AuCrSnSe3 in Cmcm by r²SCAN → mean phonon frequency 134 cm-1, Debye temperature of the mean phonon frequency 256 K, widest phonon gap 12 cm-1, zero point energy 24.8 meV/atom, isochoric specific heat at 298 K 0.237 J/(g K)
YMgAl in P-62m by r²SCAN → mean phonon frequency (Y) 121 cm-1, mean phonon frequency (Mg) 220 cm-1, mean phonon frequency (Al) 229 cm-1
chalcopyrite ZnGeSb2 by r2SCAN+rVV10 → mean phonon frequency (Zn) 148 cm-1, mean phonon frequency (Ge) 176 cm-1, mean phonon frequency (Sb) 127 cm-1
LaBiIn2Te4 in P2/m by r2SCAN+rVV10 → mean phonon frequency 74 cm-1, Debye temperature of the mean phonon frequency 142 K, widest phonon gap 0 cm-1, zero point energy 13.8 meV/atom, isochoric specific heat at 298 K 0.181 J/(g K)
Mn3SiS2F6 in C2 by r2SCAN+U → mean phonon frequency (Mn) 154 cm-1, mean phonon frequency (Si) 554 cm-1, mean phonon frequency (S) 254 cm-1, mean phonon frequency (F) 348 cm-1
KYCu2O4 in P4/mmm by r²SCAN → mean phonon frequency 286 cm-1, Debye temperature of the mean phonon frequency 549 K, widest phonon gap 0 cm-1, zero point energy 53.2 meV/atom, isochoric specific heat at 298 K 0.523 J/(g K)
SrThBr6 in Pmma by r2SCAN+rVV10 → mean phonon frequency (Sr) 107 cm-1, mean phonon frequency (Th) 89 cm-1, mean phonon frequency (Br) 111 cm-1
TlHgCl3 in Pnma by r2SCAN+rVV10 → mean phonon frequency (Tl) 41 cm-1, mean phonon frequency (Hg) 65 cm-1, mean phonon frequency (Cl) 143 cm-1
NiSeO4 in Cmcm by r2SCAN+U → mean phonon frequency (Ni) 210 cm-1, mean phonon frequency (Se) 343 cm-1, mean phonon frequency (O) 471 cm-1
BiCuSnS4 in Imma by r²SCAN → mean phonon frequency (Bi) 82 cm-1, mean phonon frequency (Cu) 100 cm-1, mean phonon frequency (Sn) 119 cm-1, mean phonon frequency (S) 225 cm-1
Hg2Ni2OF6 in Fd-3m by r2SCAN+U → mean phonon frequency (Hg) 88 cm-1, mean phonon frequency (Ni) 248 cm-1, mean phonon frequency (O) 361 cm-1, mean phonon frequency (F) 293 cm-1
Li2Si3O7 in Pbcm by r²SCAN → mean phonon frequency (Li) 431 cm-1, mean phonon frequency (Si) 602 cm-1, mean phonon frequency (O) 527 cm-1
α-ZnP2 in P43212 by r²SCAN → mean phonon frequency (Zn) 156 cm-1, mean phonon frequency (P) 320 cm-1
ordered Sr0.25Ca0.75Se in P4/mmm by r2SCAN+rVV10 → mean phonon frequency (Sr) 133 cm-1, mean phonon frequency (Ca) 168 cm-1, mean phonon frequency (Se) 128 cm-1
BaTm2S4 in Pnma by r2SCAN+rVV10 → mean phonon frequency (Ba) 96 cm-1, mean phonon frequency (Tm) 107 cm-1, mean phonon frequency (S) 232 cm-1
MnSnO4 in Cmmm by r2SCAN+U → mean phonon frequency (Mn) 329 cm-1, mean phonon frequency (Sn) 214 cm-1, mean phonon frequency (O) 475 cm-1
Ba2Ta2TeO10 in Pbca by r²SCAN → mean phonon frequency (Ba) 91 cm-1, mean phonon frequency (Ta) 182 cm-1, mean phonon frequency (Te) 258 cm-1, mean phonon frequency (O) 450 cm-1
NaCdVO4 in Cmcm by r²SCAN → mean phonon frequency (Na) 174 cm-1, mean phonon frequency (Cd) 124 cm-1, mean phonon frequency (V) 421 cm-1, mean phonon frequency (O) 415 cm-1
Mg3(AsO4)2 in P21/c by r²SCAN → mean phonon frequency (Mg) 329 cm-1, mean phonon frequency (As) 339 cm-1, mean phonon frequency (O) 480 cm-1
TbBi2O4I in P4/mmm by r²SCAN → mean phonon frequency (Tb) 127 cm-1, mean phonon frequency (Bi) 111 cm-1, mean phonon frequency (O) 382 cm-1, mean phonon frequency (I) 72 cm-1
defect chalcopyrite HgIn2Te4 in I-4 by r2SCAN+rVV10 → mean phonon frequency (Hg) 60 cm-1, mean phonon frequency (In) 115 cm-1, mean phonon frequency (Te) 103 cm-1
Na3AgO2 in Ibam by r²SCAN → mean phonon frequency (Na) 208 cm-1, mean phonon frequency (Ag) 124 cm-1, mean phonon frequency (O) 332 cm-1
ordered Hg0.5Cd0.5Te in P-4m2 by r2SCAN+rVV10 → mean phonon frequency (Hg) 58 cm-1, mean phonon frequency (Cd) 94 cm-1, mean phonon frequency (Te) 108 cm-1
Ca5Ir3O12 in P-62m by r²SCAN → mean phonon frequency (Ca) 222 cm-1, mean phonon frequency (Ir) 187 cm-1, mean phonon frequency (O) 440 cm-1
YO2 in P-1 by r²SCAN → mean phonon frequency (Y) 190 cm-1, mean phonon frequency (O) 397 cm-1
Sr5O(PO4)3 in P63/m by r²SCAN → mean phonon frequency (Sr) 138 cm-1, mean phonon frequency (P) 640 cm-1, mean phonon frequency (O) 463 cm-1
Li2FeF5 in C2/c by r2SCAN+U → mean phonon frequency (Li) 346 cm-1, mean phonon frequency (Fe) 275 cm-1, mean phonon frequency (F) 291 cm-1
Ag2MnSiSe4 in Pmn21 by r2SCAN+rVV10 → mean phonon frequency (Ag) 75 cm-1, mean phonon frequency (Mn) 153 cm-1, mean phonon frequency (Si) 355 cm-1, mean phonon frequency (Se) 150 cm-1
PdSb2O6 in P42/mnm by r²SCAN → mean phonon frequency 375 cm-1, Debye temperature of the mean phonon frequency 719 K, widest phonon gap 60 cm-1, zero point energy 69.7 meV/atom, isochoric specific heat at 298 K 0.376 J/(g K)
AgCd2AlO4 in I-42m by r²SCAN → mean phonon frequency 310 cm-1, Debye temperature of the mean phonon frequency 595 K, widest phonon gap 171 cm-1, zero point energy 57.7 meV/atom, isochoric specific heat at 298 K 0.375 J/(g K)
KLiTe in P4/nmm by r2SCAN+rVV10 → mean phonon frequency (K) 108 cm-1, mean phonon frequency (Li) 284 cm-1, mean phonon frequency (Te) 80 cm-1
Rb3PS4 in Pnma by r2SCAN+rVV10 → mean phonon frequency (Rb) 74 cm-1, mean phonon frequency (P) 408 cm-1, mean phonon frequency (S) 220 cm-1